Simulation summary

BiZn24Ga23O24N24 (Cm) / HSE06 hybrid DFT / calculated SOC-corrected band gap 2.10 eV
BaSr3Ga8(SeO3)16 (P1) / HSE06 hybrid DFT / calculated SOC-corrected band gap 5.77 eV / calculated density 4.63 g/cc / energy relative to competing phases 2 meV per atom
La16Ga15SbO48 (R-3) / HSE06 hybrid DFT / calculated SOC-corrected band gap 2.90 eV / calculated density 7.19 g/cc / energy relative to competing phases 58 meV per atom
PbZn15Ti16O48 (R3) / r2SCANh / calculated SOC-corrected band gap 2.86 eV / calculated density 5.47 g/cc / energy relative to competing phases 57 meV per atom
InTi8Nb8Sb7O48 (P1) / r2SCANh / calculated SOC-corrected band gap 2.96 eV / calculated density 5.42 g/cc / energy relative to competing phases 29 meV per atom
ordered Mg0.0625Zn1.9375OSe (C2) / r2SCANh / calculated SOC-corrected band gap 1.82 eV / calculated density 5.65 g/cc / energy relative to competing phases 121 meV per atom
ordered Mg0.75Cd0.125Zn0.125O (P4/mmm) / HSE06 hybrid DFT / calculated SOC-corrected band gap 2.95 eV
Pb24Ti7SnO40 (P1) / r2SCANh / calculated SOC-corrected band gap 3.35 eV / calculated density 7.72 g/cc / energy relative to competing phases 45 meV per atom
Sr24TaV15O64 (R3m) / HSE06 hybrid DFT / calculated SOC-corrected band gap 5.28 eV
Ag16Al15SbSe8S24 (P1) / r2SCANh / calculated SOC-corrected band gap 2.39 eV / calculated density 4.26 g/cc / energy relative to competing phases 28 meV per atom
ordered Ba1.875Sr0.125Ti3O8 (Cm) / HSE06 hybrid DFT / calculated SOC-corrected band gap 4.33 eV
Cd12Zn3SiSe16 (I-43m) / HSE06 hybrid DFT / calculated SOC-corrected band gap 1.00 eV
La12Bi3SbO28 (C2/m) / r2SCANh / calculated SOC-corrected band gap 2.92 eV / calculated density 6.88 g/cc / energy relative to competing phases 1 meV per atom
ordered Al2Sn0.0625Ge0.9375S (P-4) / r2SCANh / calculated SOC-corrected band gap 1.79 eV / calculated density 3.05 g/cc / energy relative to competing phases 51 meV per atom
Mg15HgW8O40 (Cm) / r2SCANh / calculated SOC-corrected band gap 3.34 eV / calculated density 5.73 g/cc / energy relative to competing phases 91 meV per atom
Mg3Cd8ZnTe12 (P1) / HSEsol / calculated SOC-corrected band gap 1.66 eV / calculated density 5.36 g/cc / energy relative to competing phases 4 meV per atom